{"formula": "TaMoRh3Co3", "sg": "P-6m2", "case": "neutral Mo on the Co site (Mo_Co), calculated in a cell of 24 atoms", "xc": "DFT (r2SCAN)", "density of states within about 0.4 eV of the Fermi energy [states/eV per atom]": 0.724, "spin polarisation near the Fermi level [%]": -23.50, "net magnetic moment of the simulation cell (spin only) [μ_B]": 9.657, "largest on-site spin moment [μ_B]": 1.457}
{"formula": "U2PN2", "sg": "I4/mmm", "xc": "DFT (PBEsol)", "density of states within about 0.4 eV of the Fermi energy [states/eV per atom]": 1.501, "spin polarisation near the Fermi level [%]": 60.84, "C11 [GPa]": 288.4, "C12 [GPa]": 71.43, "C13 [GPa]": 36.38, "C33 [GPa]": 82.27}
{"formula": "CuSbF6", "sg": "Fm-3m", "xc": "DFT (r2SCAN)", "unit cell dimension a [Å]": 8.065}
{"formula": "NbAu", "sg": "P4/mmm", "case": "(110) surface, 12.0 Å film", "xc": "hybrid DFT (HSE06)", "remark": "doubtful: it includes the strain energy of another functional's geometry", "surface energy per unit area [J/m^2]": 1.9}
{"formula": "Mg3Y3CuSi2", "sg": "P-62m", "case": "La substituting for Y, 1 in 9", "xc": "DFT (r2SCAN)", "unit cell dimension a [Å]": 7.215, "unit-cell parameter c [Å]": 4.296, "mean dopant–neighbour distance over the 15 closest atoms [Å]": 3.385, "change in cell volume per atom [%]": 1.614}
{"formula": "Sr2ZrMnO6", "sg": "Fm-3m", "case": "F dopant on an O site (F_O), 1 out of 24", "xc": "r²SCAN0", "remark": "not the ground state", "calculated energy of the lowest unoccupied state relative to the highest occupied state [eV]": 2.897, "net magnetic moment of the simulation cell (spin only) [μ_B]": 13, "largest on-site spin moment [μ_B]": 3.491}
{"formula": "Sc2NbSi2", "sg": "P4/mbm", "xc": "hybrid DFT (HSE06)", "calculated band gap [eV]": 0.0}
{"formula": "Zr3Ni4Si4", "sg": "Immm", "case": "neutral Zr-site vacancy (V_Zr) (12-fold site), 33-atom cell, chemical potentials of the pure elements", "xc": "PET-OMat-S (machine-learned potential)", "formation energy E_f [eV]": 3.8}
{"formula": "La2Ir2Pt2P3", "sg": "I-4m2", "case": "Se substituting for P (5-fold site), 1 in 12", "xc": "DFT (r2SCAN)", "substitution energy [eV]": 1.3}
{"formula": "Au5In2(001) slab", "sg": "C2/c", "case": "slab thickness = 11.3 Å", "xc": "HISS", "density of states within about 0.2 eV of the Fermi energy [states/eV per atom]": 0.254}
{"formula": "NiAgCu2(100) slab", "sg": "I4/mmm", "case": "slab thickness = 9.3 Å", "xc": "WC", "workfunction [eV]": 4.6}
{"formula": "Bi6Sb4SeS", "sg": "C2/m", "xc": "r²SCAN+rVV10", "heat of formation [eV atom⁻¹]": 0.0}
{"formula": "YPdAs(100) slab", "sg": "Pnma", "case": "slab thickness = 13.9 Å", "xc": "PET-OMAD-S (machine-learned potential)", "surface energy per unit area [J/m^2]": 1.3}
{"formula": "Cr4GeSe8", "sg": "R-3m", "xc": "PBEsol+DMFT", "largest persistent d-electron local moment in the paramagnet [μ_B]": 3.318, "largest instantaneous d-electron local moment [μ_B]": 3.542}
{"formula": "Ti4N2PSb", "sg": "P-6m2", "case": "neutral Sb-on-P antisite, 32-atom cell, from the pure elements", "xc": "DFT (r2SCAN)", "formation energy E_f [eV]": 2.5}
{"formula": "InGeGaTe3", "sg": "P3m1", "case": "Zn dopant on a Ga site (Zn_Ga), 1 out of 4", "xc": "DFT-LDA", "density of states within about 0.4 eV of the Fermi energy [states/eV per atom]": 0.372}